Computed values

trigonal IrHf₆Sb₂ in #157, In(Sb), 1/6 substitution by HSE06 => D(E) averaged from about 0.4 eV below to about 0.4 eV above EF 0.509 states/eV per atom
SrTiN2 in P4/nmm, (100) surface, 13.5 Å film by r²SCAN => electron affinity χ 2.03 eV